Computed values

Task: estimate the ωB97M-V/C-PCM//B3LYP-D4 result for the aqueous cleavage of the Si-C bond of Si(OH)3-CH3 (a cluster model of a low-k organosilicate) by water (1 further explicit water, in pure water, an alternative to the lowest path found, dissociative path) (remark: this method missed its lab check; rough, as a constrained structure stands in for a saddle).
Answer: Δ‡G at 25 °C (greatest increase from the reactants or any preceding local minimum) 232.2 kJ/mol

Q: What does PBEsol on HSE06 geometries give for Ca on Al's site in α-Al2O3 [R-3c] (charge +1, spin 1, about C1 symmetry, nucleus: Al with 6 O at 1.80 to 2.16 Å, 2.16 Å from the atom with the most spin) (remark: the isotropic part lacks core polarization)?
A: The ²⁷Al isotropic hyperfine coupling constant is -7.09 MHz and the b(²⁷Al) = (A∥ − A_iso)/2 is 0.10 MHz.

Q: What does LAK on r²SCAN geometries give for an O atom (bonded to 3 In and 1 Ga; 3.33 Å from the defect) at interstitial H (charge -1; as H on metal; nearest metals Ga at 1.7 Å, In at 1.9 Å, Ga at 3.0 Å, In at 3.2 Å and In at 3.4 Å) in In-Ga-O in the amorphous phase (In:Ga at. ratio 2:1) (remark: such values missed their lab check; a learned potential made the glass; the structure isn't a minimum in HSE06; usually not the lowest form at this charge)?
A: The ¹⁷O C_Q is -1.72 MHz.

Q: What does transition-state theory on r²SCAN+rVV10 give for a single Ti adatom on W(110) under 3% of biaxial tension (remark: not checked against measurements)?
A: The hopping rate per path in the easiest direction at 25 °C is 3900 s⁻¹, the hopping rate per path in the easiest direction at 100 °C is 240000 s⁻¹, the hopping rate per path in the easiest direction at 250 °C is 2.6e+07 s⁻¹ and the hopping rate per path in the easiest direction at 400 °C is 3.5e+08 s⁻¹.

Task: estimate the r²SCAN ΔSCF on HSE06 geometries result for a Si atom (bonded to 1 H at 1.55 Å, 2 Si at 2.36 to 2.38 Å and 1 P at 2.37 Å; bonded to the added H and P; 1.3 Å into the Si0.75Ge0.25 from the Si0.75Ge0.25/SiO2 interface at the channel's upper face) at P on Si's site with added H (charge 0; 1.9 Å into the Si0.75Ge0.25 from the Si0.75Ge0.25/SiO2 interface at the channel's upper face) in a stack of HfO2/SiO2 bilayer on (001)-oriented Si0.75Ge0.25 epitaxially strained to the Si lattice (remark: atoms' shifts narrowly missed their lab check; one small model of the interface; the alloy is an ordered stand-in; the frozen core made Si's shifts 12% too large in test molecules).
Answer: Si 2p core-level shift (CLS) from the mean binding energy inside the Si0.75Ge0.25 in the absence of the defect 0.28 eV

Task: estimate the rev-vdW-DF2 result for an ordered monolayer of the alcohol C18H38O (R-OH → RO* + ½ H2, R = octadecyl) on bare Al(111) (4.84 molecules per nm², 1 per cell) (remark: this kind of calculation missed its lab check).
Answer: coating thickness t (highest atom of the surface before coating to highest atom of the monolayer, H ignored) 20.6 Å

Q: What does PBEsol on HSE06 geometries give for a pair made of N replacing O and N replacing O in InGaZnO4 [P2/m, monoclinic] (Ga and Zn ordered in rows, charge +1, spin 1/2, on the O site with 2 Ga and 2 Zn at a mean 1.99 Å and the O site with 2 Ga and 2 Zn at a mean 1.99 Å, about C2h symmetry, nucleus: Ga with 3 O at 1.80 to 1.87 Å and 1 N at 1.85 Å, 1.85 Å from the atom with the most spin, mean of 2 alike)?
A: The ⁶⁹Ga nuclear quadrupole coupling eQV_zz/h is -22.2 MHz and the integrated spin magnetization in the atom's Voronoi volume is 0.005 electrons.

Q: What does DD-r²SCAN give for a pair made of La replacing Hf and Zr replacing Hf in baddeleyite-type HfO2 (N↑ − N↓ equivalent to 3 μB at q = +2 and 2 μB at q = +1) (remark: the host also self-traps holes; from an extrapolated curve; such barriers missed their lab check, and real ones can be far lower)?
A: The classical barrier for hole capture at charge state +1 (configuration-coordinate diagram) is 0.04 eV and the Marcus hole-capture barrier, q = +1 is 0.05 eV.

Q: What does DD-PBE0 on HSE06 geometries give for a pair made of Ca replacing Ga and the H interstitial in β-Ga2O3 [C2/m, monoclinic] (charge +1, spin 1/2, on the Ga site with 6 O at a mean 2.00 Å, about C1 symmetry, nucleus: O with 3 Ga at 1.86 to 1.95 Å, 2.77 Å from the atom with the most spin)?
A: The ¹⁷O isotropic hyperfine coupling constant is -7.40 MHz, the anisotropic ¹⁷O hyperfine coupling constant b (A∥ = a + 2b) is -6.66 MHz, the eQV_zz/h at the ¹⁷O nucleus is 6.71 MHz and the integrated spin magnetization in the atom's Voronoi volume is 0.035 electrons.

Q: What does PBEsol ΔSCF on HSE06 geometries give for an O atom (bonded to 2 Si at 1.64 to 1.66 Å with an angle of 137°; 1.7 Å from the defect's centre; 1.9 Å into the amorphous SiO2 from the interface) at a Si dangling bond (backed by two O and one Si) (charge 0; spin moment 1 μB; 1.4 Å into the amorphous SiO2 from the interface) in a stack of Si(111) with an overlayer of SiO2 (remark: atoms' shifts narrowly missed their lab check; one small model of the interface; the mean of any spin-split line)?
A: The O 1s core-level shift relative to the same atom in the defect-free structure is -0.16 eV.

Q: What does r²SCAN+rVV10 give for a Cl atom (in Cl3Si; bonded to Si; one of 6 alike) of the adsorbed product of the step Si2Cl6 → SiCl3* + SiCl3* (SiCl3 = trichlorosilyl) on p(2×2) asymmetric-dimer reconstruction of clean Ge(100) (θ = 0.78 nm⁻²) (remark: the product may have lower forms)?
A: The Cl–Si bond length is 2.06 Å and the height h above the top non-H atom of the adsorbate-free slab is 1.7 Å.

Task: estimate the DFT (r2SCAN) result for a Zn atom (bonded to 4 O; 2.79 Å from the defect) at interstitial H (charge -1; as H on metal; nearest metals Zn at 1.6 Å, Zn at 1.7 Å, Zn at 2.8 Å, Ga at 3.0 Å and Zn at 3.1 Å) in Ga-Zn-O in the amorphous phase (Ga:Zn at. ratio 2:1) (remark: not checked against measurements; a learned potential made the glass; usually not the lowest form at this charge; without the cell's charged background, about 0.2 eV higher per unit of positive charge; with the core hole its sign may differ).
Answer: initial-state Zn 1s core-level shift (CLS) from the mean Zn binding energy in the defect-free film 0.03 eV and initial-state Zn 1s core-level binding energy shift relative to the same atom in the defect-free structure 0.08 eV

Q: What does TASK give for an O vacancy near the interface of amorphous La2O3 on amorphous HfO2 (5.2 Å into the amorphous HfO2 from interface 2, at a site bonded to 3 Hf) (remark: one site in one model; not converged with the cell's size; the same calculation in HSE06 missed its lab check)?
A: The E(0/-1) − EV, with EV of amorphous La2O3 is 3.64 eV.

Q: What does PBEsol on r²SCAN geometries give for an extra Be atom in amorphous Ru50Zr50 (relaxed from the largest voids, mean over sites) (remark: not checked against measurements; a learned potential made the glass)?
A: The formation energy in the Be-rich limit (bulk Be reference) is -0.62 eV.

Task: estimate the transition-state theory with Eckart tunneling on r²SCAN-D4//ωB97X-D3(BJ) result for GeHF3 + HF → GeF4 + H2 (gas-phase protonolysis) (remark: the same calculation in ωB97M-V missed its lab check on rates).
Answer: log₁₀[k∞(100 °C)/(cm³ molec⁻¹ s⁻¹)] -30.8, log₁₀[k∞(200 °C)/(cm³ molec⁻¹ s⁻¹)] -27.1, log₁₀[k∞(300 °C)/(cm³ molec⁻¹ s⁻¹)] -24.6 and log₁₀[k∞(400 °C)/(cm³ molec⁻¹ s⁻¹)] -22.8

Q: What does ωB97M-V/SMD//B3LYP-D4 give for the cleavage of the Si-N bond of SiF3-N(SiH3)2, a silicon nitride model cluster, by H₂O with acetic acid assistance in water (3 extra explicit H2O, [etchant] = 1 M, associative pathway) (remark: this method missed its lab check)?
A: The ΔG(isolated reactants → Si–N cleavage TS4) at 25 °C is 9.2 kJ/mol and the G(product complex) − G(separated reactants) at 25 °C is -13.9 kJ/mol.

Q: What does r²SCAN+rVV10 give for hexagonal La2O3(0001) dosed from the pristine state to 0.8 adsorbed HBr per nm² (lateral cell area of 1.20 nm²)?
A: The change in vacuum level on surface modification, aligned to the potential in the slab interior is 0.43 eV.

Q: What does HSE06 ΔSCF on r²SCAN geometries give for a pair made of a N substitutional and a S substitutional in diamond (C) (charge +1, atom: S with 3 C at 1.67 to 1.68 Å and 1 N at 2.15 Å, part of the defect) (remark: such values missed their lab check, which had only other elements; one k-point can split like atoms by about 0.3 eV)?
A: The S 2p core-level shift with respect to S_C in the +2 charge state is -3.81 eV.

Q: What does PBEsol ΔSCF on HSE06 geometries give for an O atom (bonded to 3 Al at 1.78 to 1.81 Å; 2.6 Å from the defect's centre; 5.3 Å into the amorphous Al2O3 from the other interface) at an O vacancy with added N (charge -1; 5.4 Å into the amorphous Al2O3 from the interface) in a stack of amorphous Al2O3 on an amorphous InGa3Zn2O8 substrate (remark: atoms' shifts narrowly missed their lab check; one small model of the interface; includes a wider rearrangement of the stack)?
A: The O 1s core-electron binding energy shift (ΔCEBE), zeroed at the interior average of the amorphous Al2O3 film without the defect is -0.37 eV, the initial-state (IS) core-level shift ΔEIS of O 1s, with the mean binding energy inside the defect-free amorphous Al2O3 taken as zero is -0.40 eV and the final-state shift ΔEFS(O 1s) vs. the mean line inside a-Al2O3 without the defect is 0.03 eV.

Q: What does DD-r²SCAN + one-dimensional multiphonon theory with HSE06 coupling give for Cu replacing Ga in CuAu-I ordered In0.5Ga0.5As (N↑ − N↓ equivalent to 1 μB at q = -1 and 0 μB at q = -2) (remark: from an extrapolated curve; other routes probably dominate; such values missed their lab check badly, and real capture can be far faster)?
A: The σp (direct multiphonon, 300 K, q = -2) is 2.6e-22 cm².

Task: estimate the r²SCAN+rVV10 result for a freestanding ZrO2 membrane with (110) faces and 6 cation layers, derived from the tetragonal P42/nmc polymorph (planes indexed in a 3.6 Å × 3.6 Å × 5.2 Å cell, 3 O → 2 N exchanges at a coverage of 1 per 26 Å² cell on each face) (remark: not checked against measurements; it may have no barrier to the lower form; only metastable).
Answer: percentage change from bulk in the separation of cation layers 1 and 2 (labelled from the surface inwards, mean of upper and lower faces) -2.3 %, percentage change from bulk in the separation of cation layers 2 and 3 (labelled from the surface inwards, mean of upper and lower faces) 0.3 % and percentage change from bulk in the separation of cation layers 3 and 4 (labelled from the surface inwards, mean of upper and lower faces) -1.0 %

Q: What does DFT (r2SCAN) give for Cr replacing Ti in tetragonal SrTiO3 (N↑ − N↓ equivalent to 0 μB at q = +2 and 1 μB at q = +1) (remark: the same atoms are lower as another defect; depends on the cell's size; may include a distortion of the host itself; such values missed their lab check)?
A: The energy released on relaxing charge state +2 from the equilibrium geometry of charge state +1 to its own is 0.77 eV, the Huang–Rhys factor S for relaxation in charge state +2 from the geometry of charge state +1 is 19, the accepting-mode phonon energy ħΩ for charge state +2, along the +2/+1 configuration coordinate is 30 meV, the energy released on relaxing charge state +1 from the equilibrium geometry of charge state +2 to its own is 0.84 eV, the Huang–Rhys factor S for relaxation in charge state +1 from the geometry of charge state +2 is 22 and the accepting-mode phonon energy ħΩ for charge state +1, along the +2/+1 configuration coordinate is 28 meV.

Q: What does HISS give for oxygen vacancy (V_O) in amorphous indium gallium zinc oxide with In:Ga:Zn = 4:1:1 (remark: a learned potential made the glass; not checked against measurements; some of its traps are shallow in r2SCAN, and may ionise in a larger cell; leaves out sites that trap nothing; at some sites another trap is over 1 eV lower)?
A: The standard deviation over sites of the transition level ε(+2/0), including any exothermic hop at each charge is 0.30 eV.

Q: What does DFT (r2SCAN) give for the O interstitial in NbB2 [P6/mmm, hexagonal] (ground-state configuration, O adjacent to 2 B) (remark: the real crystal is probably full of vacancies, unlike this ideal one)?
A: The ħω_min of the three O normal modes (frozen host) is 67 meV, the second-lowest of the three local vibrational mode energies of O (host atoms fixed) is 80 meV and the highest O vibrational frequency ħω in the rigid-lattice approximation is 111 meV.

Q: What does LAK on r²SCAN geometries give for an O atom (bonded to 2 Ga and 1 Zn; 3.03 Å from the defect) at an O vacancy (charge +2; the missing O was bonded to 2 Ga and 1 Zn; nearest metals Ga at 1.9 Å, Zn at 2.3 Å, Ga at 2.6 Å, Zn at 3.2 Å and Zn at 3.2 Å) in amorphous multicomponent oxide with In, Ga and Zn cations in a mole ratio of 1:2:1 (remark: such values missed their lab check; a learned potential made the glass)?
A: The ¹⁷O C_Q is 5.76 MHz.

Task: estimate the optB88-vdW//rev-vdW-DF2 result for the splitting of adsorbed SiF4 into adsorbed SiF3 and one F adatom on the Si-terminated (112) face of tetragonal WSi2 precovered with fluorine at an areal density of 9.6 atoms/nm² (simulation cell of 1.24 nm² in the surface plane) (remark: not checked against measurements; the surface itself rearranges; the layer rearranges into a higher form than its reference, and a lower one may exist; an adsorbed state may be short-lived; may include a further rebuilding of the surface).
Answer: reaction energy E_rxn, non-interacting separate adsorbates 0.84 eV

Task: estimate the hybrid DFT (HSE06) result for interstitial H in amorphous In-Ta oxide (In:Ta = 5:1) (remark: a learned potential made the glass; not checked against measurements; the RPA puts such levels lower in energy; single trapped electrons weren't searched, and may be lower in hybrids).
Answer: standard deviation over sites of the (+1/-1) transition level (only hydride configurations counted for charge -1) 0.20 eV

Q: What does DFT (r2SCAN) give for the Ta interstitial in ordered Ga0.25Al0.75P [P-43m, cubic] (ordered phase of the alloy)?
A: The nearest-neighbour Ta–Ga distance, charge state +3 is 2.63 Å, the nearest-neighbour Ta–Ga distance, charge state +2 is 2.58 Å, the nearest-neighbour Ta–Ga distance, charge state +1 is 2.49 Å, the nearest-neighbour Ta–Ga distance, charge state 0 is 2.48 Å and the nearest-neighbour Ta–Ga distance, charge state -1 is 2.47 Å.

Q: What does rev-vdW-DF2 give for SiH2I adsorbed on silicon-terminated IrSi(011) (lattice axes b < a < c) with a precoverage of 7.6 Si per nm² (simulation cell of 1.57 nm² in the surface plane) (remark: this method missed its lab check on clean surfaces)?
A: The ΔEf (vs. SiH4(g), HI(g), H2(g)) is -1.59 eV.

Task: estimate the G0W0@ωB97X-D3(BJ)//ωB97X-D3(BJ) result for gaseous CH2FCHF (name: 1,2-difluoroethyl radical) (remark: not checked against measurements).
Answer: negative of the energy of occupied level 1 relative to vacuum, counted from the highest, degenerate levels grouped 9.5 eV, negative of the energy of occupied level 2 relative to vacuum, counted from the highest, degenerate levels grouped 13.4 eV, negative of the energy of occupied level 3 relative to vacuum, counted from the highest, degenerate levels grouped 13.5 eV, negative of the energy of occupied level 4 relative to vacuum, counted from the highest, degenerate levels grouped 15.2 eV, negative of the energy of occupied level 5 relative to vacuum, counted from the highest, degenerate levels grouped 16.1 eV and negative of the energy of occupied level 6 relative to vacuum, counted from the highest, degenerate levels grouped 16.8 eV

Task: estimate the hybrid DFT (HSE06) result for Pd_{i} migration in Si2N2O [Cmc2_1, orthorhombic] (path: the lowest for long-range travel along one line, charge +1) (remark: a rival form or path lies close; not checked against measurements).
Answer: activation volume for migration (positive when the barrier increases with pressure) 4.7 Å³

Task: estimate the ωB97M-V//ωB97X-D3(BJ) result for the gas-phase dissociation Nb(iPr)Cl4⁻ → Nb(iPr)Cl3 + Cl⁻ (remark: not checked against measurements).
Answer: energy of dissociation at 0 K 2.34 eV